First-principles data

Compound	Space group	System	Theory	Remark	Result
CdI2	R-3m	freestanding sheet, number of layers: 4	r2SCAN+D3(BJ)	-	cleaving energy 0.21 J m⁻²
A15 Nb3Sn	-	Sn-site Zn, 1 in every 8 substituted	OFR2	doubtful: it includes the strain energy of another functional's geometry	substitution energy 1.11 eV
Sb2S2Te	R3m	sheet, 1 layer	HSE06+D3(BJ)	doubtful: it includes the strain energy of another functional's geometry	heat of formation -0.14 eV/atom
Ti2MnSe4S2	C2/m	-	r²SCAN	doubtful: it includes the strain energy of another functional's geometry	heat of formation -1.15 eV/atom
Mo2VReTe8	Pmm2	-	MS-PBEl	doubtful: it includes the strain energy of another functional's geometry	heat of formation -0.17 eV/atom
Mn5FeNi4	P4/m	-	EV93	-	net magnetic moment μ 2.34 μB per atom
(110)-oriented BaSnNb2O8 surface	C2/m	10.0 Å thin film	LDA	-	ionization potential (IP) 6.48 eV
MgSc2SnO6	-	(10-10)-cut slab, roughly 9 angstroms thick, using the ordered phase's crystallographic axes, outermost scandium atoms replaced by aluminum	HISS	-	theoretical min. direct gap 2.661 eV
ZrRh26	Fm-3m	-	HSE06	-	DOS near EF (about ±0.4 eV) 0.913 states/eV per atom
RbVP2S7	C2	S-site Br (site 2 of 4), 1 in every 28 substituted	PBEsol	-	substitution energy 0.42 eV
(11-20)-oriented Rb2NaAs surface	P6_3/mmc	10.8 Å thin film	HSEsol	-	E_vac − E_CBM 2.30 eV
PtPdNi2	R-3m	-	N12	-	DOS near EF (about ±0.4 eV) 1.555 states/eV per atom; spin polarization around the Fermi energy -39.68 %; largest local spin magnetic moment μ_spin 0.647 μ_B